Calculated properties

Q: What does G₀W₀@r2SCAN give for β-Ca₂SiO₄ (space group P2₁/c)?
A: The calculated smallest vertical QP gap minus fundamental QP gap (G₀W₀ without e–h interaction) is 0.00 eV.

Task: estimate the G₀W₀@r2SCAN result for orthorhombic LuAlO₃.
Answer: calculated Eg^G₀W₀ 8.84 eV

Q: What does r2SCAN+rVV10 give for cubic ordered MgTe₀.₂₅Se₀.₇₅ (space group P4̄3m)?
A: The calculated band gap Eg is 2.66 eV.

Q: What does DFT (r2SCAN) give for rhombohedral CaLa₂SnO₆ (space group R3)?
A: The mean atomic volume is 15.2 Å3/atom.

Task: estimate the hybrid DFT (HSE06) result for monoclinic TiSn₉O₂₀ (space group C2/m).
Answer: bandgap calculated with spin–orbit coupling (SOC) 3.26 eV

Q: What does DFT (r2SCAN) give for the rhombohedral Fe₈Al(31̄2̄1) surface (space group R3̄)?
A: The surface energy is 2.60 J m⁻².

Q: What does hybrid DFT (HSE06) give for monoclinic Ba₂₄Sc₂₃SbO₆₀ (space group Pm)?
A: The bandgap calculated with spin–orbit coupling (SOC) is 3.02 eV.

Q: What does DFT (r2SCAN) give for the (100) surface of Y5Ge4 (space group Cmce) (remark: on (100), C next to Y, H to Ge and Y)?
A: The ΔE‡_diss(CH₄*, r²SCAN) is 0.88 eV, the DFT-r2SCAN reaction barrier for CH₄ dissociation starting from the free molecule and clean surface is 0.665 eV and the r2SCAN transition-state energy for CH₄ dissociation is 0.67 eV.

Task: estimate the DFT (r2SCAN) result for the (103) surface of In4BiTe2 (space group I41/amd).
Answer: r2SCAN energy change on adsorption of H₂O without dissociation -0.41 eV

Q: What does DFT (r2SCAN) give for hexagonal MgZr₅Al₃ (space group P6₃/mcm)?
A: The formation energy per atom is -0.39 eV/atom.

Task: estimate the DFT (r2SCAN) result for the (201) surface of NiRhSn4 (space group P4/mmm) (no spin).
Answer: surface energy 0.81 J m⁻²

Task: estimate the HSE06+D3 result for monoclinic Ag₂HgSiTe₂Se₂ (space group C2).
Answer: formation energy per atom -0.21 eV/atom

Task: estimate the DFT (r2SCAN) result for Co3Pd5 (space group P4/mmm).
Answer: mean atomic volume 13.5 Å3/atom

Task: estimate the vdW-DF3-opt2 result for monoclinic Ga₂Te₃ (space group Cc).
Answer: formation energy per atom -0.28 eV/atom
Experimentally, Ga2Te3 (F-43m) has a formation enthalpy of -0.4125 eV/atom (298 K, calorimetry).

Q: What does r2SCAN+rVV10 give for the monoclinic ordered Hf₀.₅Zr₀.₅O₂(111̄) surface (space group P2₁/c)?
A: The CBM depth below vacuum (semi-local functional) is 3.44 eV and the ionisation energy I at the semilocal level is 7.72 eV.

Task: estimate the r2SCAN+rVV10 result for monoclinic AgMgGaSe₃ (space group Cm).
Answer: calculated band gap Eg 0.74 eV

Q: What does DFT-PBEsol give for the orthorhombic La₃IrGe₂(201) surface (space group Pnma)?
A: The WF is 3.26 eV.

Task: estimate the DFT (r2SCAN) result for ErCu4P2 (space group P42/mnm).
Answer: formation energy per atom -0.61 eV/atom

Task: estimate the DFT (r2SCAN) result for the (130) surface of Tb2NiRh2 (space group Cmce) (no spin).
Answer: surface energy 1.54 J m⁻²

Task: estimate the DFT-PBEsol result for orthorhombic MgNiIn (space group Fddd).
Answer: bulk modulus B 88 GPa

Task: estimate the DFT (r2SCAN) result for the orthorhombic GaAl₂P₃(100) surface (space group Pmn2₁).
Answer: surface energy 1.00 J m⁻²

Task: estimate the DFT (r2SCAN) result for tetragonal Ta₃Si₄ (space group I4/mmm).
Answer: magnetization M 0.00 μB/atom

Task: estimate the DD-r2SCANH with spin-orbit coupling result for monoclinic Ag₂ZnSiTeS₃ (space group Cm).
Answer: Eg^dir − Eg (DD-r2SCANH) 0.15 eV

Q: What does DFT (r2SCAN) give for rhombohedral TaRu₅Si₄ (space group R3̄m)?
A: The mass per unit volume is 10.12 g/cm³, the E_hull (compound itself excluded from the hull) is 52 meV atom⁻¹, the crystal binding energy relative to isolated atoms is 6.40 eV/atom and the D(EF) is 0.33 per eV per atom.